First-principles data

## trigonal Cd₂SeTe(11-20) surface (P3m1), 11.1 Å thin film
DFT (PBE) results
EA: 4.09 eV

## epsilon-Au₃In(100) surface, 9.4 Å thin film
DFT (PBEsol) results
surface energy per unit area: 0.85 J/m²

## LaAgAl3 (I4mm), (100) surface, 13.1 Å film
DFT (PBE) results
avg. NN distance rNN: 2.741 angstrom
vertical distance between the film's topmost and bottommost nuclei: 11.19 angstrom
closest atom–atom distance: 2.551 angstrom

## zincblende GaAs(110) surface, 22.4 Å thin film
rSCAN results
E_vac − E_VBM: 5.22 eV
experimental value: ionisation energy 5.47 eV ((110) face, 300 K, photoelectric threshold)

## tetragonal LiBi(110) surface (P4/mmm), 4.7 Å thin film
DFT (PBEsol) results
workfunction: 3.48 eV

## trigonal CrMnSe₂(10-10) surface (P-3m1), 13.2 Å thin film
PET-OMat-S (machine-learned potential) results
remark: not the ground state
surface energy per unit area: 0.41 J/m²

## MgAl2Si2 (P-3m1)
PET-OMat-S (machine-learned potential) results
average volume per atom: 19.2 Å3/atom

## gamma′-Ni₃Ga
PBE+D2 results
magnetic moment per atom: 0.18 μB/atom
experimental value: Ni3Ga (Pm-3m): saturation moment per atom 0.122 μB (doped with 1 at.% Fe; printed per Fe atom, magnetization)

## monoclinic W₂Se₃S (Cm), free-standing 2D crystal, 2-layer
HSE06@PBE results
E_vac − E_VBM: 5.20 eV

## KI (Pm-3m), (110) surface, 15.4 Å film
PBE0@PBE results
computed bandgap energy: 4.68 eV
experimental value: bulk KI (Fm-3m): band gap 6.3 eV

## monoclinic SnGe₂Te₃(010) surface (Cm), 6.5 Å thin film
TPSS results
remark: doubtful: it includes the strain energy of another functional's geometry
surface energy per unit area: 0.32 J/m²

## CaB3C3 (R3m), Zr substituting for Ca, 1 in 4
DFT (PBEsol) results
remark: doubtful
N(E) within ~0.4 eV of EF: 0.247 states/eV per atom

## tetragonal BaPbZr₂O₆ (P4/mmm)
r2SCAN meta-GGA results
ρ: 7.069 g/cc
avg. NN distance rNN: 2.264 angstrom
cell length a: 5.914 angstrom
lattice parameter c: 4.184 angstrom
mean nearest-neighbour (NN) distance of zirconium for a coordination number of 6: 2.091 angstrom

## monoclinic Sb₄S₄BrI₃ (Pm)
PBEsol+D3(BJ) results
computed maximum gap around the Fermi energy: 1.428 eV
computed occupied-unoccupied gap: 1.428 eV

## trigonal LiCaGaAs₂(11-20) surface (P3m1), 4.2 Å thin film
DFT (PBEsol) results
EA: 3.00 eV

## rhombohedral Ag₆BiSbSe₆ (R3)
DFT (PBE) results
average volume per atom: 25.8 Å3/atom